DFT results

Q: What does r2SCAN give for a neutral titanium monovacancy (V_Ti) in TiMoN2 [No. 164] (cell size N_atoms = 36)?
A: The average outward breathing displacement of the defect's nearest neighbours is 0.103 Å and the maximum host-atom displacement is 0.160 Å.

Task: estimate the PBEsol result for a (11-20)-oriented Ge4Si3C surface [No. 156] (d_slab = 9.4 Å).
Answer: work function φ 4.58 eV

Task: estimate the LDA result for a (110)-oriented AgCuAl2 surface [No. 99] (d_slab = 6.0 Å).
Answer: D(E) averaged from about 0.2 eV below to about 0.2 eV above EF 0.389 states/eV per atom

Task: estimate the PBE result for Tl3Cl2I [No. 187].
Answer: V/N 37.6 Å³/atom

Q: What does B3LYP+D4 give for 2H-CuGaO2 [P63/mmc]?
A: The theoretical band gap is 3.06 eV.
Experiment gives CuGaO2 (phase not stated) an optical gap of 3.6 eV (direct absorption edge, at F and L points).

Q: What does vdW-DF-cx give for a beryllium dopant on an aluminum site (Be_Al) (site 2 of 2) in GaAlAs2 [No. 160] (substituted fraction x = 1/8) (remark: doubtful: it includes the strain energy of another functional's geometry)?
A: The ΔE_sub is 1.20 eV.

Task: estimate the PET-MAD-S 1.6 (machine-learned potential) result for Si5Ge3 [P-43m].
Answer: ΔHf 0.00 eV per atom

Task: estimate the PBEsol result for a copper dopant on a germanium site (Cu_Ge) in Co3NiGeSi3 [No. 146] (substituted fraction x = 1/4).
Answer: D(E) averaged from about 0.4 eV below to about 0.4 eV above EF 0.338 states/eV per atom